According to PBEsol, zirconium hafnium oxide (Zr$_3$HfO$_8$) (I$\bar{4}$2m) has an E$_f$ of -3.5 eV/atom.
According to PBEsol, rhenium platinum antimonide (RePtSb) (F$\bar{4}$3m) has an E$_f$ of 0.8 eV/atom.
At the PBE level, Ge3Si5 (Pm) shows an E$_f$ of 0.0 eV/atom.
At the r2SCAN level, RhCo (Pm) (remark: doubtful: it includes the strain energy of another functional's geometry) shows an E$_f$ of 0.1 eV/atom.
At the r2SCAN level, scandium aluminum nitride (Sc$_2$AlN$_3$) (P$\bar{3}$m1) (P3m1 order with 33% unlike pairs) shows an E$_f$ of -1.9 eV/atom.
At the r2SCAN level, HfMoZrNbO8 (P2) (remark: doubtful: it includes the strain energy of another functional's geometry) shows an E$_f$ of -3.1 eV/atom.
According to rVV10, In2As4N3Sb3 (P3m1) has an E$_f$ of 0.4 eV/atom.
According to r2SCAN+rVV10, ruthenium iridium silicide (RuIr$_3$Si$_8$) (C2/m) has an E$_f$ of -0.4 eV/atom.
According to r2SCAN, Ta2Nb4C3 (C2/m) (C2/m order with 44% unlike pairs) (remark: doubtful: it includes the strain energy of another functional's geometry) has an E$_f$ of -0.6 eV/atom.
According to LDA, aluminum nitride (Fm$\bar{3}$m) (remark: doubtful: it includes the strain energy of another functional's geometry) has an E$_f$ of -1.7 eV/atom. In experiments on AlN (wurtzite, P63mc), the formation enthalpy is -318.4 kJ/mol (300 K).
According to r2SCAN+D3(BJ), Zn$_6$Bi$_3$BrCl$_2$ (P31m) has an E$_f$ of -0.2 eV/atom.
According to AM05, K$_6$CSe (P$\bar{6}$m2) has an E$_f$ of 0.2 eV/atom.
According to revPBE, the Li-Ag compound LiAg$_3$ (Cmmm) (remark: doubtful: it relaxed to a cell whose proportions differ from the given one's by over 8%) has an E$_f$ of -0.1 eV/atom.
At the PW91 level, Be2Os (P63/mmc) (remark: doubtful: it includes the strain energy of another functional's geometry) shows an E$_f$ of -0.3 eV/atom.
At the PBE level, W$_3$TeO$_{12}$ (Pmmm) (remark: doubtful) shows an E$_f$ of -1.7 eV/atom.
At the LDA level, Hg$_5$S$_3$Se$_2$ (R3m) shows an E$_f$ of -0.2 eV/atom.